MgZnGa2Al2Te2Se6 in P2
functional: r2SCAN+rVV10
mass density: 4.61 g cm⁻³
E_compound − E_competing phases: 13 meV/atom
crystal binding energy relative to isolated atoms: 3.60 eV atom⁻¹

TaIrPd4Pb2 in I4/mmm
functional: r²SCAN
mass density: 12.72 g cm⁻³
E_compound − E_competing phases: 122 meV/atom
crystal binding energy relative to isolated atoms: 4.95 eV atom⁻¹
Fermi-level density of states: 0.78 per eV per atom